GGA-PBEsol gives Pb2SnTiO6 in No. 123 (remark: doubtful) a density of 8.774 g/cm³.
GGA-PBEsol gives rock-salt PbTe in Fm-3m a density of 8.343 g/cm³, a mean distance to the nearest neighbour of 3.218 Å, a lattice constant a of 6.436 Å and a mean distance from the Pb site to its 6 nearest neighbours of 3.218 Å. When PbTe (Fm-3m) is measured, the density is 8.16 g/cm³ (given as specific gravity) and a = 6.46 Å (single crystal, 300 K).
GGA-PBEsol predicts that Cd3Se2Te in No. 164 has a density of 7.213 g/cm³, a mean distance to the nearest neighbour of 2.851 Å, a lattice constant a of 4.047 Å, a lattice constant c of 10.11 Å and a mean distance from the Cd site to its 6 nearest neighbours of 2.882 Å.
GGA-PBEsol gives RbNbSe3 in No. 38 a density of 5.097 g/cm³, a mean distance to the nearest neighbour of 2.626 Å, a lattice constant a of 4.837 Å, a lattice constant b of 7.269 Å, a lattice constant c of 7.697 Å and a mean distance from the Se site to its first shell of neighbours of 2.461 Å.
GGA-PBEsol predicts that L12 Ni3Ge has a density of 9.402 g/cm³, a mean distance to the nearest neighbour of 2.495 Å, a lattice constant a of 3.528 Å and a mean distance from the Ni site to its 12 nearest neighbours of 2.495 Å. In experiments on it, a = 3.57 Å (ordered Cu3Au type).
GGA-PBEsol gives RuBiFe2O6 in R3 (remark: doubtful) a density of 7.615 g/cm³, a mean distance to the nearest neighbour of 1.978 Å, a lattice constant a of 5.284 Å, a lattice constant c of 14.01 Å and a mean distance from the Ru site to its 6 nearest neighbours of 2.019 Å.
r²SCAN gives SiWO5 in No. 107 a density of 4.700 g/cm³, a mean distance to the nearest neighbour of 1.713 Å, a lattice constant a of 4.916 Å, a lattice constant c of 8.536 Å and a mean distance from the Si site to its 5 nearest neighbours of 1.702 Å.
GGA-PBEsol predicts that ordered PtGe0.5Si0.5 in No. 11 has a density of 13.10 g/cm³, a mean distance to the nearest neighbour of 2.440 Å, a lattice constant a of 5.654 Å, a lattice constant b of 3.654 Å, a lattice constant c of 6.023 Å and a β of the conventional cell of 90.30 °.
GGA-PBE gives Ru2P in No. 225 a density of 9.060 g/cm³, a mean distance to the nearest neighbour of 2.403 Å, a lattice constant a of 5.550 Å and a mean distance from the Ru site to its 4 nearest neighbours of 2.403 Å. As measured, Ru2P (Pnma) has a density of 9.855 g/cm³ (x-ray).
GGA-PBE gives Ba2TiZrO6 in No. 123 a density of 5.960 g/cm³, a mean distance to the nearest neighbour of 2.200 Å, a lattice constant a of 4.153 Å, a lattice constant c of 8.235 Å and a mean distance from the Zr site to its 6 nearest neighbours of 2.103 Å.
PBE+D3(BJ) predicts that Al4TeSeS2 in P3m1 has a density of 3.236 g/cm³, a mean distance to the nearest neighbour of 2.438 Å, a lattice constant a of 3.725 Å, a lattice constant c of 16.17 Å and a mean distance from the Al site to its 4 nearest neighbours of 2.473 Å.
GGA-PBEsol predicts that In3GaSb3As in No. 38 has a density of 5.636 g/cm³, a mean distance to the nearest neighbour of 2.686 Å, a lattice constant a of 4.455 Å, a lattice constant b of 8.946 Å, a lattice constant c of 12.63 Å and a mean distance from the Sb site to its 4 nearest neighbours of 2.769 Å.
GGA-PBEsol predicts that TiSiO4 in No. 216 has a density of 1.880 g/cm³ and a mean distance to the nearest neighbour of 1.655 Å.
GGA-PBE gives Ta3TiC4 in No. 12 a density of 12.06 g/cm³, a mean distance to the nearest neighbour of 2.206 Å, a lattice constant a of 10.43 Å, a lattice constant b of 3.146 Å, a lattice constant c of 5.444 Å and a β of the conventional cell of 100.0 °.
PBE+D3(BJ) predicts that MoSSe in No. 164 has a density of 6.205 g/cm³, a mean distance to the nearest neighbour of 2.444 Å, a lattice constant a of 3.212 Å and a lattice constant c of 24.81 Å.
GGA-PBEsol predicts that Pb3Sn2O7 in No. 139 has a density of 9.314 g/cm³, a mean distance to the nearest neighbour of 2.170 Å, a lattice constant a of 4.080 Å, a lattice constant c of 20.80 Å and a mean distance from the Sn site to its 6 nearest neighbours of 2.045 Å.